freestanding anatase (I41/amd) TiO<sub>2</sub> (110) slab with 12 cation layers, 1 HF(ads) per side per cell, cell area 25 Å²
functional: r2SCAN+rVV10
remark: not checked against measurements
mean cation Bader charge in cation layer 1 (counted from the surface, mean of both faces): 2.34 e
mean cation Bader charge in cation layer 2 (counted from the surface, mean of both faces): 2.33 e
mean cation Bader charge in cation layer 3 (counted from the surface, mean of both faces): 2.36 e
mean cation Bader charge in cation layer 4 (counted from the surface, mean of both faces): 2.35 e
mean cation Bader charge in cation layer 5 (counted from the surface, mean of both faces): 2.36 e
mean cation Bader charge in cation layer 6 (counted from the surface, mean of both faces): 2.36 e

freestanding (0001)-oriented film of wurtzite ZnO (P63mc, 6 cation layers thick), 2×2 slab, positive and negative faces covered with OH⁻ and H⁺, respectively, at 3 per 36 Å² each
functional: r2SCAN+rVV10
remark: not checked against measurements
mean cation Bader charge in cation layer 1 (counted from the polarization's positive face): 1.35 e
mean cation Bader charge in cation layer 2 (counted from the polarization's positive face): 1.27 e
mean cation Bader charge in cation layer 3 (counted from the polarization's positive face): 1.26 e
mean cation Bader charge in cation layer 4 (counted from the polarization's positive face): 1.26 e
mean cation Bader charge in cation layer 5 (counted from the polarization's positive face): 1.25 e
mean cation Bader charge in cation layer 6 (counted from the polarization's positive face): 1.24 e

Pbcn SnO<sub>2</sub> (001) slab model (α-PbO<sub>2</sub> prototype, 4 cation layers, no substrate), Miller indices referred to a 4.7 × 5.7 × 5.2 Å cell, clean surface
functional: r2SCAN+rVV10
remark: not checked against measurements; it may have no barrier to the lower form; only metastable
mean cation Bader charge in cation layer 1 (counted from the surface, mean of both faces): 2.47 e
mean cation Bader charge in cation layer 2 (counted from the surface, mean of both faces): 2.59 e

unsupported 8-cation-layer Hf<sub>0.5</sub>Zr<sub>0.5</sub>O<sub>2</sub> (001) slab cleaved from the tetragonal P42/nmc phase, hkl for a 3.6 × 3.6 × 5.2 Å cell, Hf/Zr planes alternating, 2 × (O → 2 F) per face per 26 Å²
functional: r2SCAN+rVV10
remark: not checked against measurements; it may have no barrier to the lower form; only metastable
mean cation Bader charge in cation layer 1 (counted from the face with the higher vacuum level): 2.71 e
mean cation Bader charge in cation layer 2 (counted from the face with the higher vacuum level): 2.69 e
mean cation Bader charge in cation layer 3 (counted from the face with the higher vacuum level): 2.68 e
mean cation Bader charge in cation layer 4 (counted from the face with the higher vacuum level): 2.68 e
mean cation Bader charge in cation layer 5 (counted from the face with the higher vacuum level): 2.68 e
mean cation Bader charge in cation layer 6 (counted from the face with the higher vacuum level): 2.68 e